Formula  Space group  Theory  Result
BSi2P  I-42d, #122  GGA-PBEsol  θD^el 794.8 K
HfSc2Au  P4/mmm, #123  MS-B86bl  density of states N(E) averaged over approximately EF ± 0.2 eV 0.928 states/eV per atom; mean Fermi velocity ⟨vF⟩ 3.055 10⁵ m/s